triclinic Sr₂GeAsSb [P1̄, #2], (100) surface plane, d_slab = 13.5 Å by HISS+SOC → computed band gap Eg 1.0 eV
tetragonal Cd₂Hg₂ZnSe₅ [I4̄m2, #119], (100) surface plane, d_slab = 8.5 Å by HSE06 → computed band gap Eg 1.6 eV
triclinic La₈CuSn₂ [P1̄, #2], (010) surface plane, d_slab = 19.3 Å by PBEsol → computed band gap Eg 0.0 eV
Pd8BiP3 [Cm] by HSE06 → computed band gap Eg 0.0 eV
AgCu₄Al₂, thin (100)-oriented layer, thickness t ≈ 8 Å (ordered-cell indices), Ir substitution at the outermost Ag sites by HISS → computed band gap Eg 0.0 eV
tetragonal Nb₂Au [P4/nmm, #129] by PBEsol+DMFT → computed band gap Eg 0.0 eV
RuIr2Si2 [P-3m1], (11-20) surface, 11.9 Å film by OFR2 → computed band gap Eg 0.0 eV
monoclinic Hf₃ZrPd₄Ge₄ [Cm, #8] by HSE06 → computed band gap Eg 0.0 eV
orthorhombic YNbN₂ [Pnma, #62], (100) surface plane, d_slab = 11.2 Å by HSE06 → computed band gap Eg 0.0 eV
monoclinic PtPdV₆Si₂Ge₂ [Pm, #6] by HSE06 → computed band gap Eg 0.0 eV
LaLuO3 [P3m1] by HSE06@PBE → computed band gap Eg 6.0 eV; vs measured: LaLuO3 (perovskite, Pnma): optical gap = 5.6 eV
hexagonal Ba₂TlPCl₂ [P6̄m2, #187], (112̄0) surface plane, d_slab = 6.6 Å by r2SCAN → computed band gap Eg 0.3 eV